compound	symmetry	functional	theoretical smallest direct gap [eV]	shear modulus (Hill average) [GPa]	Young's modulus (Hill average) [GPa]	Poisson's ratio (Hill average)	longitudinal speed of sound in a polycrystal [km/s]	transverse speed of sound in a polycrystal [km/s]
orthorhombic BiLi4Cs2Sb	Pmm2	HSEsol+SOC	0.932	10.26	25.50	0.242	2.709	1.580